Simulation summary

r²SCAN+U run on CaFeF6 [P42/mcm] finished: cell volume per atom = 12 A^3/atom
r2SCAN run on TiPdSb4 [I422] finished: cell volume per atom = 22 A^3/atom